First-principles data

LiZn2ScO4 in I-42m; M05; theoretical band gap E_g: 5.53 eV
Pb₃Hg₅S₇Se in P3m1; DFT-r2SCAN; theoretical band gap E_g: 0.16 eV
oxygen in I4/mmm, at 4 GPa; vdW-DF2; theoretical band gap E_g: 0.00 eV
CH₇N₇O₄ in Pc, +3.6% biaxial strain in the (001) plane; HSE06+D3(BJ); theoretical band gap E_g: 4.02 eV
Cd3SiO in Imma, on the lattice of Ca3SiO; DFT-HSE06; theoretical band gap E_g: 0.00 eV
ordered Cd₀.₅Hg₀.₂₅Mg₀.₂₅Te in Cm; DFT-HSE06; theoretical band gap E_g: 1.33 eV
Cd2Hg2ZnSe3S2 in Cm, -1% biaxial strain in the (100) plane; evGW0@r2SCAN; theoretical band gap E_g: 0.86 eV
chlorogermane in Cmc2₁, at 4 GPa; rVV10; theoretical band gap E_g: 4.12 eV